{"formula": "I-43m Li3NbO4(100) on Fm-3m BaO(100)", "xc": "r2SCAN+rVV10", "work per unit area to separate the interface into two free surfaces [J/m2]": 0.932, "shortest nearest-neighbor distance across the interface [Å]": 1.94, "dipole potential step across the interface [eV]": 2.07}